Simulation summary

4H-SiC, tungsten on the silicon site (W_Si), 1×10²⁰ cm⁻³ neutral defects on silicon k sites in 4H, 2 unpaired spins each, averaged over crystal directions
functional: r²SCAN + T-matrix and Boltzmann transport
remark: this method missed its lab check; leaves out scattering by the defect's spin or reorientation
lattice thermal conductivity reduction at 300 K: 68 %
extra thermal resistivity at T = 300 K: 5.0 m K/kW

β-Si3N4, arsenic on the nitrogen site (As_N), direction-averaged, off-center As_N⁰ on 6h, n_def = 1×10^20 cm^-3
functional: PBEsol (partly with r²SCAN force constants) + T-matrix and Boltzmann transport
remark: the same calculation in r2SCAN missed its lab check; may not be converged in the phonon mesh; this method makes the pure crystal's conductivity far too high; a defect's relative effect may be much too large
lattice thermal conductivity reduction at 300 K: 63 %

bixbyite In2O3 in Ia-3, interstitial Zn, charge +2, no free-carrier scattering, 1e20 defects/cm³
functional: HSE06 (partly with r²SCAN force constants) + T-matrix and Boltzmann transport
remark: the same calculation in r2SCAN missed its lab check on dopants that give free carriers; the defect's scattering is probably a little low
lattice thermal conductivity reduction at 300 K: 31 %
extra thermal resistivity at T = 300 K: 35 m K/kW

zinc-blende GaAs, hydrogen at an interstitial site (H_i), charge state -1, free-carrier scattering neglected, defect concentration 1 × 10²⁰ cm⁻³
functional: r²SCAN + T-matrix and Boltzmann transport
remark: this method missed its lab check on dopants that give free carriers; the defect's scattering is probably a little low
lattice thermal conductivity reduction at 300 K: 44 %
extra thermal resistivity at T = 300 K: 19 m K/kW